Calculated properties

| Crystal | Space group | Case | Functional | Remark | Result |
|---|---|---|---|---|---|
| GeTi2O6 | C222 | on the lattice of GeHf2O6 | PBE+U | doubtful | mh* (harmonic average over directions) 2.772 m0 |
| trigonal Cs3Ta2NbO9 (cesium tantalum niobium oxide) | P-3m1, No. 164 | - | PBE | doubtful | mh* (harmonic average over directions) 0.589 m0 |
| triclinic SnGeSb4Te8 | P1, No. 1 | - | GLLB-SC | - | mh* (harmonic average over directions) 0.141 m0 |
| hexagonal HfSiC2 | P63mc, No. 186 | - | r²SCAN | - | mh* (harmonic average over directions) 0.504 m0 |
| trigonal Mo4S7Se | P3m1, No. 156 | P = 4 GPa | optB88-vdW | - | mh* (harmonic average over directions) 0.754 m0 |
| orthorhombic MgPbO2 (magnesium lead oxide) | Amm2, No. 38 | - | PBEsol | - | mh* (harmonic average over directions) 0.719 m0 |
| tetragonal Li2PbNb2O7 (lithium lead niobium oxide) | I4/mmm, No. 139 | - | PBE | - | mh* (harmonic average over directions) 1.092 m0 |
| CuGaSTe | I212121 | - | PBE+D3(BJ) | doubtful: the gap is so narrow that the bands may be inverted | mh* (harmonic average over directions) 0.113 m0 |
| MgZn4S4Se | R3m | +0.75% uniaxial strain along [1-100] | PBEsol | - | mh* (harmonic average over directions) 0.417 m0; energy relative to the unstrained structure 0.367 meV/atom; applied uniaxial stress (σ > 0 for tension) 0.649 GPa |
| orthorhombic BaCaSn2O6 (barium calcium tin oxide) | Amm2, No. 38 | - | PBEsol | doubtful | mh* (harmonic average over directions) 1.132 m0 |
| cubic BaTiO3 | Pm-3m, No. 221 | ε_[110] = +0.5%, uniaxial | vdW-DF-cx | doubtful | mh* (harmonic average over directions) 1.113 m0 |
| orthorhombic ScBN2 | Pna21, No. 33 | - | PBE | - | mh* (harmonic average over directions) 1.058 m0 |
| AsPO5 | Cc | - | PBE | doubtful | mh* (harmonic average over directions) 7.666 m0 |
| SnSi3O8 | C2 | on the lattice of GeSi3O8 | PBEsol | doubtful | mh* (harmonic average over directions) 3.711 m0 |
| MnBi2Se2Te2 | - | isolated sheet | PBE | - | mh* (harmonic average over directions) 0.263 m0; maximum atom-resolved spin moment 4.306 Bohr magnetons |
| arsenopyrite FeAsS | - | under +2.25% shear between [100] and [010] | rSCAN | doubtful | mh* (harmonic average over directions) 1.653 m0 |
| monoclinic K2SnCl6 (potassium tin chloride) | P21/c, No. 14 | (010)-plane biaxial strain: +2.4%, cell clamped out of plane | PBEsol | doubtful | mh* (harmonic average over directions) 3.805 m0 |
| triclinic Mg2CdZnTe4 (magnesium cadmium zinc telluride) | P1, No. 1 | - | PBE | - | mh* (harmonic average over directions) 0.321 m0; energy measured from that of the Pm ordering with an unlike-pair fraction of 46% 0.295 meV/atom |
| orthorhombic HfZr3O8 (hafnium zirconium oxide) | Amm2, No. 38 | - | WC | doubtful | mh* (harmonic average over directions) 1.605 m0 |
| chalcopyrite MgGeP2 | - | - | LDA | - | mh* (harmonic average over directions) 0.237 m0 |
| CaPbTe2 | P4/mmm | +1.6% biaxial strain in the (001) plane | LDA | - | mh* (harmonic average over directions) 0.153 m0; energy relative to the unstrained structure 6.009 meV/atom; ⟨σ∥⟩ (tension positive) 1.874 GPa |
| hexagonal SnSiO4 | P63mc, No. 186 | - | MS2 | doubtful | mh* (harmonic average over directions) 2.788 m0 |
| monoclinic Li2H2SbCl | Pm, No. 6 | - | PBE | - | mh* (harmonic average over directions) 0.466 m0 |
| monoclinic TaNbN2 (tantalum niobium nitride) | C2, No. 5 | - | LDA | doubtful | mh* (harmonic average over directions) 0.222 m0 |